compound & symmetry & system & experiment & theory & result \\
\hline
MoSiC2 & P-4m2, No. 115 & - & - & r2SCAN meta-GGA & resistivity times mean free path, ρλ (in the basal plane) 7.469 10⁻¹⁶ Ω m²; resistivity times mean free path, ρλ (along c) 9.201 10⁻¹⁶ Ω m² \\
TaNbN & P3m1, No. 156 & - & - & rVV10 & density of states within about 0.2 eV of the Fermi level 0.450 states/eV per atom; mean Fermi velocity 5.773 10⁵ m/s \\
B2 CoGa & Pm-3m, No. 221 & - & - & r2SCAN meta-GGA & density of states within about 0.2 eV of the Fermi level 0.530 states/eV per atom; mean Fermi velocity 2.774 10⁵ m/s; shear modulus (Hill average) 83.32 GPa; Young's modulus (Hill average) 219.8 GPa; elastic constant C11 263.3 GPa; elastic constant C12 172.4 GPa \\
zincblende AlAs & - & biaxially strained by -1.6% in the (110) plane & unstrained AlAs (zincblende, F-43m): smallest direct gap 2.95 eV (300 K) & GW (G0W0@PBE) & computed smallest direct gap 2.786 eV \\